Within RPBE, a sheet of In<sub>2</sub>SeS (+3% biaxial strain in its plane) (remark: doubtful) is found to have an EA of 4.57 eV.
A sheet of SnPtSe<sub>4</sub> (+3% biaxial strain in its plane) was studied in PBEsol, where its EA equals 4.76 eV.
A sheet of CdNi<sub>2</sub>Cl<sub>6</sub> was studied in HSE06, where its EA equals 3.89 eV.
Within LDA, a sheet of Sb<sub>4</sub>S<sub>3</sub>SeTe<sub>2</sub> (remark: doubtful) is found to have an EA of 4.80 eV.
A sheet of W2MoS5Se was studied in HSE06@PBE (remark: doubtful), where its EA equals 3.48 eV.
A sheet of SiP (-1% biaxial strain in its plane) was studied in r2SCAN, where its EA equals 3.84 eV.
Within revTPSS, a sheet of InGaS<sub>2</sub> (on the lattice of InGaSe2) (remark: doubtful) is found to have an EA of 4.98 eV.
A sheet of CPH<sub>6</sub>F was studied in r2SCAN (remark: doubtful), where its EA equals 1.81 eV.
Within PBE+D3(BJ), a sheet of Bi<sub>4</sub>SeTe<sub>5</sub> (+3.6% uniaxial strain in its plane, at right angles to a shortest lattice vector) is found to have an EA of 4.72 eV.
Within PBE, a sheet of Cd<sub>2</sub>SeS is found to have an EA of 4.61 eV.
Within BLYP, a sheet of BiTeI (+2% biaxial strain in its plane) (remark: doubtful) is found to have an EA of 4.60 eV.
A sheet of AgP<sub>2</sub>BiSe<sub>6</sub> was studied in HSE06@PBE (remark: doubtful), where its EA equals 3.99 eV.
A sheet of BiSbSe<sub>3</sub> (+2.25% biaxial strain in its plane) was studied in PBEsol, where its EA equals 5.39 eV.
A sheet of molybdenum ditelluride (-0.8% uniaxial strain in its plane, at right angles to a shortest lattice vector) was studied in PBEsol, where its EA equals 3.70 eV.
A sheet of lead(II) oxide (+1.5% biaxial strain in its plane) was studied in HSE06@PBE, where its EA equals 1.96 eV.
Within PBE, a sheet of TiSnS4 (on the lattice of HfSnS4) is found to have an EA of 6.33 eV.
Within LDA, a sheet of BSb is found to have an EA of 4.39 eV.
Within PBEsol, a sheet of HfSe2 (+2.4% uniaxial strain in its plane, at right angles to a shortest lattice vector, other dimensions held) is found to have an EA of 5.02 eV.
A sheet of tin diselenide was studied in HSE06, where its EA equals 5.19 eV.
A sheet of nickel(II) iodide was studied in revPBE, where its EA equals 4.84 eV.
Within PBE, a sheet of indium monosulfide (on the lattice of InSe) is found to have an EA of 5.13 eV.
Within PBE, a sheet of GeSb<sub>2</sub>Se<sub>4</sub> (remark: doubtful) is found to have an EA of 4.82 eV.
Within LDA, a sheet of Pt<sub>3</sub>SSe<sub>5</sub> (remark: doubtful) is found to have an EA of 4.77 eV.
Within HSE06@PBE, a sheet of Hf3Se5Te (-1.6% uniaxial strain along a shortest lattice vector) is found to have an EA of 4.54 eV.